First-principles data

Crystal & Space group & Case & Theory & Remark & Result \\
\hline
cubic lanthanum aluminate & Pm$\bar{3}$m, cubic & +3% uniaxial strain along [001] & PET-OMat-S (machine-learned potential) & - & energy relative to the unstrained cell 7.300 meV/atom; uniaxial stress, positive in tension 6.925 GPa \\
zinc-blende aluminum nitride & - & +0.75% uniaxial strain along [111] & PBE+D4 & - & energy relative to the unstrained cell 0.746 meV/atom; uniaxial stress, positive in tension 3.183 GPa \\
ordered In$_{0.75}$Ga$_{0.25}$P & P$\bar{4}$3m, cubic & -2% uniaxial strain along [110] & MACE-MPA-0+D3(BJ) (machine-learned potential) & - & energy relative to the unstrained cell 2.833 meV/atom; uniaxial stress, positive in tension -1.875 GPa \\
ordered WSe$_{1.5}$Te$_{0.5}$ & Imm2, orthorhombic & -2.4% biaxial strain in the (010) plane & PET-OMat-S+D3(BJ) (machine-learned potential) & - & energy relative to the unstrained cell 15.78 meV/atom; mean in-plane stress, positive in tension -5.180 GPa \\
ordered Mg$_{0.5}$Zn$_{0.5}$Te & P$\bar{4}$m2, tetragonal & +1% biaxial strain in the (001) plane & DFT-PBEsol & - & energy relative to the unstrained cell 0.886 meV/atom; mean in-plane stress, positive in tension 0.474 GPa \\
vanadium nitride & P6$_3$/mmc, hexagonal & -0.5% biaxial strain in the (0001) plane & PET-OMat-S (machine-learned potential) & - & energy relative to the unstrained cell 0.920 meV/atom; mean in-plane stress, positive in tension -3.482 GPa \\
W2MoSi6 & C222 & -3% biaxial strain in the (010) plane & PET-OMAD-S (machine-learned potential) & - & energy relative to the unstrained cell 37.02 meV/atom; mean in-plane stress, positive in tension -15.63 GPa \\
anatase hafnium oxide & - & +1% biaxial strain in the (001) plane & DFT-r2SCAN & - & energy relative to the unstrained cell 2.545 meV/atom; mean in-plane stress, positive in tension 3.097 GPa \\
Ti4C3N & R-3m & +1.5% biaxial strain in the (0001) plane & MACE-MPA-0 (machine-learned potential) & - & energy relative to the unstrained cell 7.994 meV/atom; mean in-plane stress, positive in tension 8.332 GPa \\
InS & - & sheet, +0.8% biaxial strain in its plane & PET-OMat-S (machine-learned potential) & - & energy relative to the unstrained cell 0.975 meV/atom; mean in-plane stress, positive in tension 0.579 N/m \\
Cu1 Ni1 & I4$_1$/amd, tetragonal & +2.25% biaxial strain in the (001) plane & EAM (force field) & - & energy relative to the unstrained cell 4.337 meV/atom; mean in-plane stress, positive in tension 2.456 GPa \\
GeSc2SeTe3 & Imm2 & +1.5% biaxial strain in the (100) plane & MACE-MPA-0 (machine-learned potential) & - & energy relative to the unstrained cell 3.304 meV/atom; mean in-plane stress, positive in tension 1.186 GPa \\
W4S7Se & Pm & -1.6% biaxial strain in the (001) plane & MACE-MPA-0+D3(BJ) (machine-learned potential) & - & energy relative to the unstrained cell 9.088 meV/atom; mean in-plane stress, positive in tension -5.235 GPa \\
Pt2GeSi & P21/m & -0.5% biaxial strain in the (001) plane & CHGNet 0.3.0 (machine-learned potential) & doubtful: it relaxed to a cell whose proportions differ from the given one's by over 8% & energy relative to the unstrained cell 0.409 meV/atom; mean in-plane stress, positive in tension -0.591 GPa \\
bismuth oxyselenide & I4/mmm, tetragonal & -4.5% uniaxial strain along [001], other dimensions held & PBE+D3(BJ) & - & energy relative to the unstrained cell 16.40 meV/atom; uniaxial stress, positive in tension -6.511 GPa \\
Ge1 O8 Si1 Zn4 & I$\bar{4}$, tetragonal & +3.6% shear strain between [001] and [100] & rigid-ion Morse (force field) & - & energy relative to the unstrained cell 3.279 meV/atom; shear stress 2.490 GPa \\
wurtzite ZnO & P63mc & -1.2% uniaxial strain along [0001] & DFT (LDA) & - & energy relative to the unstrained cell 0.679 meV/atom; uniaxial stress, positive in tension -1.511 GPa \\
21R-SiC & R3m & -0.75% uniaxial strain along [0001] & EDIP (force field) & - & energy relative to the unstrained cell 0.745 meV/atom; uniaxial stress, positive in tension -3.076 GPa \\
B2 NiAl & Pm-3m & -2.4% uniaxial strain along [001], other dimensions held & EAM (force field) & - & energy relative to the unstrained cell 4.430 meV/atom; uniaxial stress, positive in tension -5.554 GPa \\
PbSi3Ge4 & Amm2 & +4.5% shear strain between [001] and [010] & PET-OMat-S+D3(BJ) (machine-learned potential) & - & energy relative to the unstrained cell 6.940 meV/atom; shear stress 2.080 GPa \\
C2 Cu1 In1 O6 & R$\bar{3}$, rhombohedral & +1.5% biaxial strain in the (0001) plane & PBEsol+D3(BJ) & - & energy relative to the unstrained cell 2.696 meV/atom; mean in-plane stress, positive in tension 2.828 GPa \\
Cd1 Mg2 O6 Zn3 & Cm, monoclinic & +1% biaxial strain in the (001) plane & DFT-PBEsol & - & energy relative to the unstrained cell 0.579 meV/atom; mean in-plane stress, positive in tension 0.915 GPa \\
Br1 Cl5 K2 Os1 & I4mm, tetragonal & +3% biaxial strain in the (001) plane, other dimensions held & SevenNet-l3i5 (machine-learned potential) & - & energy relative to the unstrained cell 3.313 meV/atom; mean in-plane stress, positive in tension 0.579 GPa \\
ruthenium & - & -1.5% biaxial strain in the (10-10) plane & EAM (force field) & - & energy relative to the unstrained cell 15.32 meV/atom; mean in-plane stress, positive in tension -12.92 GPa \\